Calculated properties

When Cr substituting for Mn in ScMnGe (space group P4/nmm) (1 in 8) is calculated with PBEsol+DMFT, the largest lasting moment of a d shell in the paramagnet is 2.428 μB and the largest instantaneous moment of a d shell is 2.907 μB.
When tetragonal NiAuSn4(1 0 1) surface (space group P4/mmm) (3.7 Å thick) is calculated with PBEsol+DMFT, the largest lasting moment of a d shell in the paramagnet is 0.062 μB, the largest instantaneous moment of a d shell is 0.963 μB and the mass enhancement of the quasiparticles is 1.092.
We ran PBEsol+DMFT on Ru substituting for Zn in Ba2ZnO3 (space group C2/c) (1 in 4) and found that its largest lasting moment of a d shell in the paramagnet is 1.784 μB and its largest instantaneous moment of a d shell is 2.019 μB.
We ran PBEsol+DMFT on a neutral chromium vacancy in tetragonal CrPd2Au (space group P4/mmm) (cell size N_atoms = 32) and found that its largest lasting moment of a d shell in the paramagnet is 4.366 μB and its largest instantaneous moment of a d shell is 4.449 μB.
We ran PBEsol+DMFT on orthorhombic CaRu2Ga3 (space group Cmcm) and found that its largest lasting moment of a d shell in the paramagnet is 0.086 μB and its largest instantaneous moment of a d shell is 1.442 μB.
When a neutral potassium vacancy in monoclinic KMnF2Cl2 (space group C2/m) (cell size N_atoms = 24) is calculated with PBEsol+DMFT (remark: not the ground state), the largest lasting moment of a d shell in the paramagnet is 3.889 μB and the largest instantaneous moment of a d shell is 3.968 μB.
We ran PBEsol+DMFT on the (110) surface of Mg3Rh2Cu (space group P4/mmm) (8.9 Å film) and found that its largest lasting moment of a d shell in the paramagnet is 0.073 μB, its largest instantaneous moment of a d shell is 0.969 μB and its mass enhancement of the quasiparticles is 1.110.
When a nickel atom occupying a cobalt lattice site (site 1 of 2) in monoclinic Co3C2Se2O10 (space group C2/m) (site fraction 1/6) is calculated with PBEsol+DMFT, the largest lasting moment of a d shell in the paramagnet is 2.885 μB and the largest instantaneous moment of a d shell is 2.906 μB.
When tetragonal NiPtAl4 (space group P4/mmm) is calculated with PBEsol+DMFT, the largest lasting moment of a d shell in the paramagnet is 0.031 μB, the largest instantaneous moment of a d shell is 0.936 μB and the mass enhancement of the quasiparticles is 1.032.
When hexagonal TaWCo4 (space group P63mc) is calculated with PBEsol+DMFT, the largest lasting moment of a d shell in the paramagnet is 0.288 μB, the largest instantaneous moment of a d shell is 1.494 μB and the mass enhancement of the quasiparticles is 1.344.
When tetragonal MgMnAu2(1 1 0) surface (space group P4/mmm) (6.8 Å thick) is calculated with PBEsol+DMFT, the largest lasting moment of a d shell in the paramagnet is 3.882 μB and the largest instantaneous moment of a d shell is 3.946 μB.
We ran PBEsol+DMFT on a tin atom occupying a palladium lattice site in B2 MnPd (space group Pm-3m) (site fraction 1/16) (remark: not the ground state) and found that its largest lasting moment of a d shell in the paramagnet is 3.988 μB and its largest instantaneous moment of a d shell is 4.063 μB.
We ran PBEsol+DMFT on the (001) surface of K2NiF4 (space group I4/mmm) (13.0 Å film) (remark: not the ground state) and found that its largest lasting moment of a d shell in the paramagnet is 1.930 μB and its largest instantaneous moment of a d shell is 1.948 μB.
We ran PBEsol+DMFT on a neutral oxygen vacancy (site 1 of 4) in triclinic iron phosphate (FePO4) (space group P-1) (cell size N_atoms = 36) and found that its largest lasting moment of a d shell in the paramagnet is 4.732 μB and its largest instantaneous moment of a d shell is 4.756 μB.
We ran PBEsol+DMFT on a gallium atom occupying a thallium lattice site in tetragonal AgCuTl2Cl6 (space group I4/mmm) (site fraction 1/8) and found that its largest lasting moment of a d shell in the paramagnet is 0.010 μB and its largest instantaneous moment of a d shell is 0.322 μB.
We ran PBEsol+DMFT on a platinum atom occupying a ruthenium lattice site in tetragonal MgRuFeP2 (space group I-4m2) (site fraction 1/5) and found that its largest lasting moment of a d shell in the paramagnet is 0.217 μB and its largest instantaneous moment of a d shell is 1.673 μB.
When a ruthenium atom occupying a silicon lattice site in wurtz-stannite Cu2HgSiS4 (site fraction 1/4) is calculated with PBEsol+DMFT, the largest lasting moment of a d shell in the paramagnet is 0.054 μB and the largest instantaneous moment of a d shell is 1.433 μB.
When a tungsten atom occupying a hafnium lattice site in full-Heusler HfNi2Sn (space group Fm-3m) (site fraction 1/8) is calculated with PBEsol+DMFT, the largest lasting moment of a d shell in the paramagnet is 0.046 μB and the largest instantaneous moment of a d shell is 0.977 μB.
When Rh substituting for Ga in wurtzite GaP (space group P63mc) (1 in 18) is calculated with PBEsol+DMFT, the largest lasting moment of a d shell in the paramagnet is 0.188 μB and the largest instantaneous moment of a d shell is 1.157 μB.
We ran PBEsol+DMFT on monoclinic AgSnMnTe3 (space group P21/m) and found that its largest lasting moment of a d shell in the paramagnet is 3.748 μB and its largest instantaneous moment of a d shell is 3.869 μB.
When a nickel atom occupying an iron lattice site in monoclinic Sc2FeC2 (space group C2/m) (site fraction 1/6) is calculated with PBEsol+DMFT, the largest lasting moment of a d shell in the paramagnet is 0.590 μB and the largest instantaneous moment of a d shell is 1.804 μB.
When tetragonal Nb4CoAs (space group P4/mcc) is calculated with PBEsol+DMFT, the largest lasting moment of a d shell in the paramagnet is 0.128 μB, the largest instantaneous moment of a d shell is 1.746 μB and the mass enhancement of the quasiparticles is 1.152.
When a (010)-oriented film of chromia (Cr2O3) (thickness ≈ 8 Å, V substituted for the outermost Cr) is calculated with PBEsol+DMFT, the largest lasting moment of a d shell in the paramagnet is 2.878 μB and the largest instantaneous moment of a d shell is 3.020 μB.
When MnFe5Sn2 (space group Amm2) is calculated with PBEsol+DMFT, the largest lasting moment of a d shell in the paramagnet is 2.662 μB and the largest instantaneous moment of a d shell is 3.061 μB.
We ran PBEsol+DMFT on neutral zinc on the vanadium site in tetragonal VMn2Zn (space group P4/mmm) (cell size N_atoms = 32) and found that its largest lasting moment of a d shell in the paramagnet is 2.581 μB and its largest instantaneous moment of a d shell is 3.048 μB.
We ran PBEsol+DMFT on an osmium atom occupying a ruthenium lattice site in tetragonal RuSn2 (space group I4/mcm) (dopant: Os, 25%) and found that its largest lasting moment of a d shell in the paramagnet is 0.154 μB and its largest instantaneous moment of a d shell is 1.456 μB.
We ran PBEsol+DMFT on a neutral He interstitial in ScNiF5 (space group C2/c) (28-atom cell) (remark: not the ground state) and found that its largest lasting moment of a d shell in the paramagnet is 1.927 μB and its largest instantaneous moment of a d shell is 1.946 μB.
We ran PBEsol+DMFT on a cadmium atom occupying a magnesium lattice site (site 2 of 2) in tetragonal Mg2ZrFeRh4 (space group P4/mmm) (site fraction 1/8) and found that its largest lasting moment of a d shell in the paramagnet is 2.978 μB and its largest instantaneous moment of a d shell is 3.100 μB.
When a neutral sulfur vacancy in tetragonal FeNi2S4 (space group I41/amd) (cell size N_atoms = 28) is calculated with PBEsol+DMFT, the largest lasting moment of a d shell in the paramagnet is 2.482 μB and the largest instantaneous moment of a d shell is 2.756 μB.
We ran PBEsol+DMFT on a rhodium atom occupying a platinum lattice site in rhombohedral PtSSe (space group R-3m) (site fraction 1/8) and found that its largest lasting moment of a d shell in the paramagnet is 0.029 μB and its largest instantaneous moment of a d shell is 1.165 μB.
We ran PBEsol+DMFT on the (100) surface of Y2Pd2Au (space group P4/mbm) (3.7 Å film) and found that its largest lasting moment of a d shell in the paramagnet is 0.017 μB, its largest instantaneous moment of a d shell is 0.734 μB and its mass enhancement of the quasiparticles is 1.008.
We ran PBEsol+DMFT on orthorhombic CoPt3 (space group Pmmm) and found that its largest lasting moment of a d shell in the paramagnet is 1.497 μB and its largest instantaneous moment of a d shell is 1.882 μB.